Simulation summary

Au at the Σ13 (431)[-111] symmetric tilt grain boundary in bcc Mo, substituting for Mo 2.9 Å from the boundary plane, one solute atom per 1.01 nm² by r2SCAN (remark: this method missed its lab check) => dopant or impurity segregation energy, bulk Mo substitutional site as zero (negative if trapped) -0.20 eV